Computed values

Calculations on Cr<sub>8</sub>Tc in I4/mmm with r²SCAN yield a largest atomic moment of 2.43 μB, a magnetisation of 0.00 T, a size of the spin polarisation at Fermi level of 0.00 % and a lead of parallel spins over the best other order of -234 meV per magnetic atom. Calculations on calcium ferrate(VI) in I4<sub>1</sub>/a with r²SCAN yield a largest atomic moment of 1.26 μB, a magnetisation of 0.00 T and a lead of parallel spins over the best other order of -14 meV per magnetic atom.